[r2SCAN+rVV10] amorphous GeSe2, reaction Ge-Se + H2S → Ge-SH + H-Se of one molecule with one Ge-Se bond, at one 2.4 Å bond picked for a low transition state, with the attacked Ge bonded to 4 Se, and the leaving Se to 2 Ge at an angle of 81° to the bond (remark: this method missed its lab check on reaction energies; a learned potential made the glass): reaction free energy (25 °C, 1 bar of each gas) = 0.56 eV, reaction free energy (400 °C, 1 bar of each gas) = 1.13 eV, reaction free energy (900 °C, 1 bar of each gas) = 1.84 eV